Computed values

an NbOI2-type monolayer of NbOCl2, at -1% biaxial strain, in a form with the cell's two metals shifted opposite ways, on the polar form's lattice by DFT (r2SCAN) (remark: not checked against measurements) -> energy referenced to the polar configuration 7.03 meV per 8-atom cell
monoclinic ZrO2 (space group P21/c), Sr on Zr's site, net spin 0 μB at charge 0 and 1 μB at charge -1, in a metastable form at charge -1 by hybrid DFT (HSE06) (remark: one charge is never the lowest (negative U); the carrier changes its orbital on the way; one vibration describes it poorly; from an extrapolated curve; such barriers missed their lab check, and real ones can be far lower) -> classical barrier for electron capture at charge state 0 (configuration-coordinate diagram) 0.06 eV, non-radiative electron-capture barrier by Marcus theory, starting from charge state 0 0.00 eV